Computed values

compound, space group, case, theory, remark, isotropic ²⁹Si hyperfine parameter A_iso [MHz], ²⁹Si anisotropic HFCC A_aniso (A∥ = A_iso + 2A_aniso) [MHz]
4H-SiC, P63mc, "pair made of a silicon antisite on the carbon site and oxygen substituting for carbon, 4H polytype, charge +1, spin 1/2, on the hexagonal site of C and the quasi-cubic site of C, about Cs symmetry, nucleus: Si with 4 C at 1.85 to 1.88 Å, 2.93 Å from the atom with the most spin, mean of 2 alike", hybrid DFT (HSE06), this charge is never the stable one; the isotropic part lacks core polarization, -32.8, -1.93